PBEsol ΔSCF on r²SCAN+rVV10 geometries gives a Si atom (bonded to 4 F) of intact adsorbed SiF4 on fluorinated m-HfO$_2$(-111) at a coverage of 18.3 F atoms nm⁻² (adsorbed at an areal density of 0.76/nm²) (remark: its lab check passed, but had no case like this; the surface is metastable, as it has a lower form) a binding energy E$_b$ of the silicon 2p3/2 level with respect to the vacuum level of the surface without adsorbates (calibrated to one measured line) of 111.22 eV.
r²SCAN ΔSCF on r²SCAN+rVV10 geometries gives a surface Al atom (bonded to 3 N, and to O of the adsorbate; level with the adsorbate-free surface's top heavy atom; Al-N 1.83 to 1.94 Å, Al-adsorbate O 1.90 Å) beside intact adsorbed CoCp(CO)2 on clean (10-10)-oriented AlN surface (adsorbed at an areal density of 1.08/nm²) (remark: its lab check passed, but had no case like this; its calibration, in a metal, may not carry over) a binding energy E$_b$ of the aluminum 2p3/2 level with respect to the vacuum level of the surface without adsorbates (calibrated to one measured line) of 78.89 eV.